Computed values

When Ta₇Ni (P4/mmm, tetragonal) is calculated with HISS, the electronic density of states near the Fermi level (within about 0.2 eV) is 0.605 states/eV per atom. When Ni₄Mg₂As₃P (Amm2, orthorhombic) is calculated with DFT-PBEsol, the cell volume per atom is 14.7 A^3/atom. We ran r2SCAN-L on VWS₃Se (P3m1, trigonal) ((0001) biaxial strain, ε = +1%) and found that its electronic density of states near the Fermi level (within about 0.2 eV) is 0.272 states/eV per atom, its spin polarization near the Fermi level is -72.10 % and its maximum spin magnetic moment on a single atom is 0.918 μB. We ran DFT-HSE06 on InMoZr₂ (P4/mmm, tetragonal) and found that its cell volume per atom is 20.4 A^3/atom. We ran DFT-PBEsol on scandium tantalate (C2/c, monoclinic) ((001) biaxial strain, ε = -2.4%) and found that its softest optical mode frequency at q = 0 (negative if unstable) is 111.6 1/cm. When Zr2NbPd (P4/mmm) is calculated with DFT-r2SCAN, the cell volume per atom is 19.3 A^3/atom. We ran PET-OMat-S+D3(BJ) (machine-learned potential) on Cu₂TeI₃Br₃ (P1, triclinic) and found that its ΔH_f is -0.46 eV/atom. We ran DFT (LDA) on CrGa2S4 (P-3m1) (+0.75% biaxial strain in the (0001) plane) and found that its electronic density of states near the Fermi level (within about 0.2 eV) is 0.600 states/eV per atom, its spin polarization near the Fermi level is 52.49 % and its maximum spin magnetic moment on a single atom is 2.912 μB. When InSc₃B₄ (Pmmm, orthorhombic) is calculated with DFT-r2SCAN, the lattice parameter along the a axis is 3.168 angstrom, the unit cell dimension b is 3.570 angstrom, the unit-cell parameter c is 9.116 angstrom, the mass density is 4.718 g cm⁻³ and the mean nearest-neighbour (NN) spacing is 2.184 angstrom. We ran PET-OMat-S (machine-learned potential) on Ag₂CaGeS₄ (I222, orthorhombic) and found that its ΔH_f is -0.69 eV/atom. We ran WC on AuAg₂Li₃F₆ (C2/m, monoclinic) (remark: doubtful: it includes the strain energy of another functional's geometry) and found that its ΔH_f is -1.87 eV/atom. We ran DFT-HSE06 on LiHTe (Ama2) and found that its calculated energy gap is 3.02 eV. We ran PET-OMat-S (machine-learned potential) on AgCoEr (Imma, orthorhombic) and found that its Hill shear modulus is 30.47 GPa, its modulus of elasticity (Hill average) is 82.15 GPa, its VRH Poisson's ratio is 0.348, its isotropic aggregate V_P is 3.563 km/s, its polycrystalline shear wave velocity is 1.719 km/s and its Debye temperature Θ_D from the average sound velocity is 219.8 K. We ran SevenNet-l3i5 (machine-learned potential) on Ni₅SiAs (P4/mmm, tetragonal) (remark: without LO-TO splitting) and found that its highest Γ-point phonon frequency is 292 1/cm. When Sn₂BaTe₃ (P3̄m1, trigonal) is calculated with AM05, the softest optical mode frequency at q = 0 (negative if unstable) is 42.85 1/cm. We ran DFT-r2SCAN on m-hafnium oxide (uniaxial strain ε = -2.4% along [100]) and found that its total energy per atom referenced to zero strain is 5.166 meV per atom and its uniaxial stress (tension positive) is -5.630 GPa.